DFT results

Crystal, Symmetry, Method, Highest long-lived on-site d-electron moment in the paramagnetic (PM) phase [μB], max. d-shell μ_inst [μB]
Ru₄Ir₄Co, "I4/mmm, #139", PBEsol+DMFT, 0.295, 1.574